crystal, space group, functional, result
CsRbAs2P, Fmmm, r²SCAN with spin–orbit coupling, valence-band spin splitting 0.00 meV; k-linear spin-splitting coefficient of the valence band 0.00 eV Å; conduction-electron spin splitting 0.00 meV; spin-splitting parameter α of the conduction band 0.00 eV Å
monoclinic BaSe₂F₁₀, C2/c, r²SCAN with spin–orbit coupling, valence-band spin splitting 0.00 meV; k-linear spin-splitting coefficient of the valence band 0.00 eV Å; conduction-electron spin splitting 0.00 meV; spin-splitting parameter α of the conduction band 0.00 eV Å
monoclinic Pb₄Zn₂Si₃O₁₁(SO₄), P2₁, r²SCAN with spin–orbit coupling, valence-band spin splitting 0.00 meV; conduction-electron spin splitting 43 meV; spin-splitting parameter α of the conduction band 0.36 eV Å
monoclinic Ba₂LaNbO₆, C2/m, r²SCAN with spin–orbit coupling, valence-band spin splitting 0.00 meV; k-linear spin-splitting coefficient of the valence band 0.00 eV Å; conduction-electron spin splitting 0.00 meV; spin-splitting parameter α of the conduction band 0.00 eV Å
palmierite-type Ba₃Nb₂O₈, R3̄m, r²SCAN with spin–orbit coupling, valence-band spin splitting 0.00 meV; k-linear spin-splitting coefficient of the valence band 0.00 eV Å; conduction-electron spin splitting 0.00 meV; spin-splitting parameter α of the conduction band 0.00 eV Å
BaYAgS3, P21/m, r²SCAN with spin–orbit coupling, valence-band spin splitting 0.00 meV; k-linear spin-splitting coefficient of the valence band 0.00 eV Å; conduction-electron spin splitting 0.00 meV; spin-splitting parameter α of the conduction band 0.00 eV Å
monoclinic NOCl, P2₁/c, r²SCAN with spin–orbit coupling, valence-band spin splitting 0.00 meV; k-linear spin-splitting coefficient of the valence band 0.00 eV Å; conduction-electron spin splitting 0.00 meV; spin-splitting parameter α of the conduction band 0.00 eV Å
AgPbICl2, P21/m, r²SCAN with spin–orbit coupling, valence-band spin splitting 0.00 meV; k-linear spin-splitting coefficient of the valence band 0.00 eV Å; conduction-electron spin splitting 0.00 meV; spin-splitting parameter α of the conduction band 0.00 eV Å
monoclinic C₁₀H₂₀O₆, P2₁, r²SCAN with spin–orbit coupling, valence-band spin splitting 0.00 meV; conduction-electron spin splitting 0.00 meV
Sb2OF8, C2/m, r²SCAN with spin–orbit coupling, valence-band spin splitting 0.00 meV; k-linear spin-splitting coefficient of the valence band 0.00 eV Å; conduction-electron spin splitting 0.00 meV; spin-splitting parameter α of the conduction band 0.00 eV Å
orthorhombic RbZnAuS₂, Cmme, r²SCAN with spin–orbit coupling, valence-band spin splitting 0.00 meV; k-linear spin-splitting coefficient of the valence band 0.00 eV Å; conduction-electron spin splitting 0.00 meV; spin-splitting parameter α of the conduction band 0.00 eV Å
Zn2(PO4)(OH), P-1, r²SCAN with spin–orbit coupling, valence-band spin splitting 0.00 meV; k-linear spin-splitting coefficient of the valence band 0.00 eV Å; conduction-electron spin splitting 0.00 meV; spin-splitting parameter α of the conduction band 0.00 eV Å
orthorhombic Ca₂SiSe₄, Pnma, r²SCAN with spin–orbit coupling, valence-band spin splitting 0.00 meV; k-linear spin-splitting coefficient of the valence band 0.00 eV Å; conduction-electron spin splitting 0.00 meV; spin-splitting parameter α of the conduction band 0.00 eV Å
monoclinic Ca₂YVO₆, P2₁/c, r²SCAN with spin–orbit coupling, valence-band spin splitting 0.00 meV; k-linear spin-splitting coefficient of the valence band 0.00 eV Å; conduction-electron spin splitting 0.00 meV; spin-splitting parameter α of the conduction band 0.00 eV Å
monoclinic C₂₂H₁₂S₄, C2/c, r²SCAN with spin–orbit coupling, valence-band spin splitting 0.00 meV; k-linear spin-splitting coefficient of the valence band 0.00 eV Å; conduction-electron spin splitting 0.00 meV; spin-splitting parameter α of the conduction band 0.00 eV Å
monoclinic BaCuBS₃, C2/m, r²SCAN with spin–orbit coupling, valence-band spin splitting 0.00 meV; k-linear spin-splitting coefficient of the valence band 0.00 eV Å; conduction-electron spin splitting 0.00 meV; spin-splitting parameter α of the conduction band 0.00 eV Å